Calculated properties

An O atom (in CHMnO2; bonded to C and Mn) of the adsorbed product of the step O-Mn(EtCp)* + HCOOH → O-Mn(O2CH)* + EtCpH (earlier: Mn(EtCp)2 binds at O-H and loses EtCp as EtCpH) on SiO<sub>2</sub>(101) (α-cristobalite, single SiOH: 4.9 nm⁻²) (at a coverage of 0.61/nm²) was studied in r²SCAN+rVV10 (remark: the product may have lower forms), where its d(O–C) equals 1.28 Å, its d(O–Mn) equals 2.00 Å and its height h above the top non-H atom of the adsorbate-free slab equals 1.9 Å.

The reaction Al* + 3 F* + Ga(NMe2)3(g) → Al vacancy + AlF2(NMe2)(g) + GaF(NMe2)2(g) at a top Al atom (originally bonded to 6 F) on alpha-AlF<sub>3</sub> (01-12), 6-fold coordinated site (1.92 nm² supercell) was studied in RPBE//r²SCAN+rVV10 (remark: r2SCAN+rVV10 missed its lab check on which materials etch), where its ΔE<sub>rxn</sub> per atom removed (overall reaction) equals 3.33 eV.

Within CCSD(T) with measured sublimation enthalpies and rev-vdW-DF2's formation energy of the solid, the reaction Sc(MeCp)3(g) + 1/2 Si2H6(g) → ScSi(s) + 3 cyclo[C(CH2)CHCHCHCH](g) + 3 H2(g) is found to have an enthalpy of reaction at 298 K of 5.17 eV.

one adsorbed Mg atom on an Ti(0001) substrate was studied in r²SCAN+rVV10 (remark: this method missed its lab check on barriers), where its minimum activation energy for surface diffusion by hopping equals 0.200 eV.

Within optB86b-vdW on r²SCAN geometries, vacancy-assisted manganese migration in ZrSi<sub>2</sub> (Cmcm, #63) (Zr-site substitution with a V_Zr partner, c < a < b setting) (remark: not checked against measurements) is found to have a vacancy–solute binding energy, positive for attraction of 0.09 eV.

The band of the C-H stretch of CH3 bonded to three Mo (one mode per cell) at the reacting site after the step GaMe3 → GaMe2* + Me* on uncovered (110) face of molybdenum (1.1 nm² surface cell) was studied in rev-vdW-DF2 (remark: such values missed their lab check in r2SCAN+rVV10; the product may have lower forms), where its band position (harmonic approximation) equals 2822 cm⁻¹.

Mo_Si at the Σ5 (310)[001] STGB in fluorite-type CoSi<sub>2</sub> (segregant areal density 1.12 nm^-2) was studied in r²SCAN + Landauer transport (remark: this method missed its lab check on pure metals' clean boundaries; a lower structure may exist; may not be converged), where its solute-induced increase in specific grain boundary resistance equals 0.11 fΩ m², its AR equals 2.46 fΩ m², its mean reflection coefficient for electrons equals 66.2 % and its specific Landauer conductance (per unit area) equals 0.2689 ×10¹⁵ S/m².

Within r2SCAN, an ordered alloy with indium at a site fraction x = 1/16 on the tungsten sublattice of W (Im-3m, #229) (neutral W<sub>15</sub>In supercell, space group Pm-3m, uniaxial tension along [100], transverse stresses relaxed) is found to have an interatomic distance for the most elongated W–W neighbor pair under 0% tensile strain of 3.239 Å, an interatomic distance for the most elongated W–W neighbor pair under 1% tensile strain of 3.275 Å, an interatomic distance for the most elongated W–W neighbor pair under 2.5% tensile strain of 3.330 Å, an interatomic distance for the most elongated W–W neighbor pair under 5% tensile strain of 3.422 Å, an interatomic distance for the most elongated W–W neighbor pair under 7.5% tensile strain of 3.517 Å and an interatomic distance for the most elongated W–W neighbor pair under 10% tensile strain of 3.615 Å.

The band of the antisymmetric Ru-B stretch of B bonded to three Ru (the lower in wavenumber of 2 such; one mode per cell) at the reacting site after the step BH3 → BH2* + H* on bare Ru(0001) (1.0 nm² cell) was studied in r²SCAN+rVV10 (remark: the product may have lower forms), where its average length of the stretching bonds equals 2.093 Å and its axial component of the bond's Cartesian interatomic force constant equals 6.6 eV/Å².

Within HISS, interstitial hydrogen complexed with a substitutional sulfur impurity at the arsenic site in zinc-blende GaAs (M<sub>tot</sub> = 0 μ_B at q = +2, M<sub>tot</sub> = 1 μ_B at q = +1, metastable state at q = +1) (remark: one charge is never the lowest (negative U); the pair isn't bound at some charges; such values missed their lab check) is found to have a vertical optical emission energy, conduction band to defect, charge +2 before capture of 0.23 eV, a Franck-Condon photoionization energy for electron release from charge +1 of 1.11 eV, a vertical luminescence energy for valence-band hole capture, initial defect charge +1 of 0.61 eV and a vertical optical ionization energy, hole to the valence band, initial charge state +2 of 1.49 eV.

Hf(CH3) adsorbed on Hf/N-terminated HfN(100) was studied in rev-vdW-DF2, where its nearest surface N distance from adsorbate Hf equals 2.08 Å, its shortest bond from adsorbate Hf to surface Hf equals 3.07 Å, its nearest surface Hf distance from adsorbate C equals 2.52 Å, its hafnium–carbon bond length in the adsorbate equals 2.22 Å and its d<sub>max</sub>(C-H) within the adsorbate equals 1.12 Å.

Within r²SCAN with half a core hole, an O atom (neighbours Ga at 1.86 Å (which has 4 O), Ga at 1.86 Å (4 O), Ga at 1.90 Å (4 O)) in amorphous ternary oxide containing gallium and zinc in a mole ratio of 5 to 1 (defect-free quenched configuration #7, spectral broadening 1 eV, measured ZnO peak used as the energy calibration standard) (remark: such values missed their lab check; a learned potential made the glass) is found to have an O K-edge absorption threshold (taken at a cross-section of 0.25 Mb) of 533.46 eV, an O K-edge XAS intensity-weighted average energy (IWAE, 528–548 eV) of 539.39 eV and an O K-edge XAS peak position (only peak) of 537.8 eV.

Within r2SCAN, interstitial hydrogen complexed with a substitutional nitrogen impurity at the oxygen site in rhombohedral LaAlO<sub>3</sub> (R-3c, #167) (defect charge of 0) (remark: such values missed their lab check) is found to have an initial-state E<sub>B</sub>(defective) − E<sub>B</sub>(pristine) for O 1s, averaged over 2 atoms 2.4 Å from the defect center of -0.03 eV, an initial-state E<sub>B</sub>(defective) − E<sub>B</sub>(pristine) for O 1s, averaged over 2 atoms 2.7 Å from the defect center of -0.08 eV, an initial-state E<sub>B</sub>(defective) − E<sub>B</sub>(pristine) for O 1s, averaged over 2 atoms 2.8 Å from the defect center of -0.08 eV, an initial-state E<sub>B</sub>(defective) − E<sub>B</sub>(pristine) for O 1s, averaged over 2 atoms 3.1 Å from the defect center of -0.05 eV and an initial-state chemical shift of the oxygen 1s binding energy for one atom 5.1 Å from the centre of the defect, referenced to the perfect lattice of 0.09 eV.

an intermediate in the gas-phase oxidative addition of Si<sub>2</sub>H<sub>6</sub> to Ru(CH<sub>2</sub>CHCH<sub>2</sub>)<sub>2</sub> to give Ru(CH<sub>2</sub>CHCH<sub>2</sub>)<sub>2</sub>(SiH<sub>3</sub>)<sub>2</sub> (spin multiplicity 1, containing both the breaking and the forming bonds) was studied in PBE0-D3(BJ)//ωB97X-D3(BJ) (remark: not checked against measurements), where its 298 K enthalpy referenced to the isolated reactants equals -184.9 kJ/mol.

Within r²SCAN with HSE06 band edges, a substitutional tantalum impurity at the zinc site in ordered Mg<sub>0.5</sub>Zn<sub>0.5</sub>O (Pmc2<sub>1</sub>, #26) (chemically ordered alloy) (remark: a further charge may be stable) is found to have a q<sub>min</sub> (lowest stable charge state) of 1 e.

Within r2SCAN, one excess Pb atom in organosilicate low-k dielectric (SiCOH) with 1/4 of bridges as CH<sub>2</sub> (charge state +1, E<sub>F</sub> at midgap, averaged over the lowest-energy site of each cell) (remark: not checked against measurements; the glass is a bond-switching model) is found to have a heat of solution relative to bulk Pb of 2.24 eV and a solution energy relative to an isolated Pb atom of -0.57 eV.

the aqueous conversion of [In(C10H13N2O8)(H2O)] (capped trigonal prismatic, singlet, ligand bound by 2 amine N and 4 carboxyl O, protonated at carboxyl O) to [In(C10H13N2O8)(H2O)2] (capped octahedral, singlet, ligand bound by 2 amine N and 3 carboxyl O, protonated at carboxyl O) (balanced by liquid water; ligand, in any protonation state: ethylenediaminetetraacetate) was studied in ωB97M-V/SMD//B3LYP-D4 with 12 explicit outer waters and a learned potential's vibrations (remark: not checked against measurements; unsure by about 10 kJ/mol), where its standard Gibbs free energy change at 25 °C equals 0.0 kJ/mol.

One N2 molecule in amorphous GeSe (at one cell's lowest site, centred 2.87 Å from the nearest atom of the undisturbed glass, closest contact N to Ge 3.07 Å, at rest) was studied in r²SCAN+rVV10 (remark: a learned potential made the glass), where its net molecular charge (Bader) equals -0.12 e, its internuclear distance of the molecule's bond equals 1.116 Å, its maximum atomic displacement of the glass equals 0.51 Å and its glass strain energy equals 0.18 eV.

Within ωB97M-V/SMD//B3LYP-D4, the aqueous cleavage of the Ge-O bond of GeF3-OSi(OH)3 (a cluster model of a silicate of Ge) by acid hydrolysis with H3O⁺ (3 further explicit waters, etchant at 1 mol/L, associative path) (remark: this method missed its lab check) is found to have a gas-phase electronic contribution to ΔG‡ at 25 °C of -6.5 kJ/mol, a continuum solvation correction ΔΔG_solv to the free-energy barrier at 25 °C of -27.3 kJ/mol, a vibrational zero-point term in the activation Gibbs energy at T = 25 °C of 7.7 kJ/mol, a thermal enthalpy contribution to ΔG‡ at 25 °C of -5.4 kJ/mol and a −TΔ‡S (25 °C) of 67.2 kJ/mol.

P on Mg's site in MgZnSe2 (P-4m2) (an ordered alloy) was studied in r²SCAN+rVV10 with HSE06 band edges (remark: an unsure finite-size correction; a charge may not be stable; the host's gap may be too narrow), where its (+2/+3) thermodynamic transition level above the valence band edge equals 0.43 eV and its (+2/+3) thermodynamic transition level below the conduction band edge equals 2.51 eV.

Within HSE06, a substitutional germanium impurity at the hafnium site in hafnon (HfSiO<sub>4</sub>) (M<sub>tot</sub> = 1 μ_B at q = -1, M<sub>tot</sub> = 0 μ_B at q = -2) (remark: one charge is never the lowest (negative U); such values missed their lab check) is found to have an E(q = -1, R<sub>eq</sub> of q = -2) − E(q = -1, R<sub>eq</sub> of q = -1) of 1.27 eV, a Huang–Rhys S of the final charge state -1 after a vertical transition at the geometry of charge state -2 of 32, an effective phonon energy at charge -1, -1/-2 configuration coordinate of 33 meV, an E(q = -2, R<sub>eq</sub> of q = -1) − E(q = -2, R<sub>eq</sub> of q = -2) of 1.52 eV, a Huang–Rhys S of the final charge state -2 after a vertical transition at the geometry of charge state -1 of 44 and an effective phonon energy at charge -2, -1/-2 configuration coordinate of 30 meV.

the aqueous cleavage of the Ge-Ge bond of Ge(OH)3-GeH3 (a cluster model of germanium) by HF2⁻ with NH4⁺ (3 further explicit waters, etchant at 1 mol/L, its parts already together, associative path) was studied in LC-ωPBE-D3(BJ)/SMD//B3LYP-D4 (remark: this method missed its lab check), where its relative free energy of the product complex (PC) at 25 °C, with the sum of the isolated reactants set to zero equals -5.8 kJ/mol.

an extra H atom in amorphous W4N (mean over cells) was studied in r2SCAN (remark: not checked against measurements; a learned potential made the glass), where its ΔE<sub>ZPE</sub> for the solution energy at the most stable site from H<sub>2</sub>(g) equals 0.07 eV, its zero-point energy correction to the activation energy for permeation, H<sub>2</sub>(g) reference equals 0.08 eV and its zero-point shift in the diffusion activation energy equals 0.02 eV.

the surface reaction Ta(N(CH<sub>3</sub>)<sub>2</sub>)4(NH<sub>2</sub>)* → Ta(N(CH<sub>3</sub>)<sub>2</sub>)3(NH<sub>2</sub>)* + N(CH<sub>3</sub>)<sub>2</sub>* on ε-TaN(10-11) with N termination was studied in optB88-vdW//rev-vdW-DF2 (remark: this method puts whole depositions too far uphill), where its reaction energy with each species adsorbed separately equals -2.38 eV.